DFT results

Ag-site Sr in Al2CuAgS4 (space group No. 121) (in the growth that favours it most) was studied in r²SCAN with HSE06 band edges, where its formation energy with Fermi level in mid gap equals 2.44 eV.
O-site F in valentinite (antimony trioxide) (site 4c at 0.25 0.25 0.52, in the growth that favours it most) was studied in r²SCAN with HSE06 band edges, where its formation energy with Fermi level in mid gap equals -0.12 eV.
A Cd-on-Te antisite in BeCd3Te4 (space group No. 121) (in the growth that favours it most) was studied in r²SCAN+rVV10 with HSE06 band edges, where its formation energy with Fermi level in mid gap equals 2.34 eV.
In on Zn's site in AgZn2AlS4 (space group I-42m) (in the growth that favours it most) was studied in r²SCAN with HSE06 band edges (remark: further charges may be stable), where its formation energy with Fermi level in mid gap equals 0.25 eV.